Simulation summary

tetragonal Ag$_{2}$HgS$_{4}$Si in I$\bar{4}$2m was studied in r2SCAN, where its mean atomic volume equals 22.4 Å³ per atom.
tetragonal GeTi$_{2}$ in I4/mmm was studied in mBEEF, where its density of states N(E) averaged over approximately E$_{F}$ ± 0.2 eV equals 0.655 states/eV per atom and its avg. Fermi velocity v$_{F}$ equals 2.323 10⁵ m/s.
SrTlClBr2 in P21/m was studied in PET-OMAD-S (machine-learned potential), where its mean atomic volume equals 33.5 Å³ per atom.
Within HSE06, tetragonal FeP in I4$_{1}$md is found to have a calculated E$_{g}$ of 0.00 eV.
monoclinic As$_{2}$Ga$_{5}$N$_{2}$P in Cm was studied in PET-OMat-S (machine-learned potential), where its θ$_{D}$ from the mean sound velocity equals 406.0 K.
trigonal AuIn$_{2}$Pd in P$\bar{3}$m1 ((0001) in-plane biaxial strain of +1.5%) was studied in TPSS, where its density of states N(E) averaged over approximately E$_{F}$ ± 0.2 eV equals 0.412 states/eV per atom and its avg. Fermi velocity v$_{F}$ equals 9.533 10⁵ m/s.
Within r2SCAN+D3(BJ), rhombohedral AlO$_{2}$V in R$\bar{3}$m (remark: doubtful: the cells may be in different spin or electronic states, so their differences needn't come from the stated change) is found to have an E$_{form}$ of -2.09 eV atom⁻¹.
Li2MgZnN2 in R3m (+3% shear strain between [11-20] and [1-100]) was studied in r2SCAN+D4 (remark: without LO-TO splitting), where its highest-frequency Γ mode without LO–TO splitting equals 574 cm^-1.
Within PBEsol, trigonal AuCoCu in P3m1 ((11$\bar{2}$0) in-plane biaxial strain of +2%) (remark: without LO-TO splitting) is found to have a highest-frequency Γ mode without LO–TO splitting of 234 cm^-1.
Within HSE06, α-Ti in P6$_{3}$/mmc ((10$\bar{1}$0) in-plane biaxial strain of +1.2%) is found to have a calculated E$_{g}$ of 0.00 eV. Measurements on unstrained Ti (P63/mmc) find a band gap of 0 eV (a metal, no gap).
Ba2Sr2Ag in P4/mmm was studied in PET-OMat-S (machine-learned potential), where its mean atomic volume equals 53.3 Å³ per atom.
Within mBEEF, trigonal Ga$_{2}$PSb in P3m1 (+1% uniaxial deformation along [1$\bar{1}$00], cell otherwise fixed) is found to have a density of states N(E) averaged over approximately E$_{F}$ ± 0.2 eV of 0.027 states/eV per atom.